## CoAsS (cobalt sulfarsenide) (Pmn2₁, No. 31), substitutional selenium impurity at the sulfur site (SeS), 1 in every 8 substituted
HSE06 results
DOS within ~0.4 eV of EF: 0.010 states/eV per atom

## Ta4CoSi (I422), (100) surface, 6.1 Å film
r2SCAN results
DOS within ~0.2 eV of EF: 1.074 states/eV per atom